Calculated properties

Calculations on La2Be2SiO7 (space group P21, #4) with r2SCAN yield an energy of formation of -3.33 eV/atom.
Calculations on SiO2 with the LAU topology at 235 K and 1 bar (pure krypton gas) with VASP (PBE-D3) yield a barrier through the crystal of 6.94 RT and a log10 of the Henry constant in mmol/(g bar) of 2.15.
With HSE (33% exact exchange) defect energies in mass action, we obtain for AlSb, doped with 10^19.85 cm⁻³ Zn, grown at 700 °C with anion share 0.75 a log10 of the holes per cm³ of 19.85, a log10 of the solubility per cm³ of 20.01 and a supersaturation of -0.0684 eV.
Calculations on the (101) surface of marcasite FeS2 (space group Pnnm) with r2SCAN+rVV10 yield a semilocal ionisation energy of 5.18 eV and a semilocal electron affinity of 3.83 eV.
Calculations on the (11-21) facet of ThIrSn (space group P-62m, #189) with RPBE yield an adsorption energy of C by RPBE of 2.79 eV.
With r2SCAN, we obtain for the (110) surface of SrPtP (space group P213) a work function of 2.30 eV.
With PBE, we obtain for the +0.5%-strained HO–Si(O)(O)–O–Si–CH3 dimer surface a strain and crowding energy of 0.34 eV per dimer.
Calculations on ordered Ga0.5Al1.5O3 (space group R3, #146) with r2SCAN+rVV10 yield an energy of formation of -3.06 eV/atom.